Simulation summary

| formula | symmetry | case | method | remark | thermal conductivity (lattice part, 200 K) [W/(m·K)] | thermal conductivity (lattice part, 400 K) [W/(m·K)] | thermal conductivity (lattice part, 600 K) [W/(m·K)] |
|---|---|---|---|---|---|---|---|
| 4H-SiC | P63mc, hexagonal | lanthanum dopant on a carbon site (La_C), 4H, C(h) site, q = -1, La off-center, no phonon–carrier scattering, defect density 1e20 cm⁻³, orientational average | HSE06 (partly with r²SCAN force constants) + T-matrix and Boltzmann transport | the same calculation in r2SCAN missed its lab check on dopants that give free carriers; the defect's scattering is probably a little low; from a small supercell, whose images affect the defect strongly | 167 | 94.2 | 71.1 |